Simulation summary

* Mn2(PO4)(P2O7) (P-1): r2SCAN+U second-order elastic constant C45 -11.3 GPa, second-order elastic constant C46 0.0 GPa, second-order elastic constant C56 -0.1 GPa
* CuSeF (C2/m): r2SCAN+rVV10 second-order elastic constant C46 7.9 GPa
* CaMgNi2Ge2 (P-3m1): r2SCAN second-order elastic constant C11 188 GPa, second-order elastic constant C12 58.4 GPa, second-order elastic constant C13 33.3 GPa, second-order elastic constant C33 132 GPa, second-order elastic constant C44 38.1 GPa, second-order elastic constant C14 17.9 GPa
* MgH2Se2O8 (P21/c): r2SCAN second-order elastic constant C11 65.6 GPa, second-order elastic constant C12 32.1 GPa, second-order elastic constant C13 11.3 GPa, second-order elastic constant C22 105 GPa, second-order elastic constant C23 24.5 GPa, second-order elastic constant C33 39.3 GPa